Simulation summary

VSnSe2S2, 2D slab by LDA (remark: doubtful: it includes the strain energy of another functional's geometry) => E_mix (reference: VSnSe4 and VSnS4 sheets of the same type) -4.668 meV per atom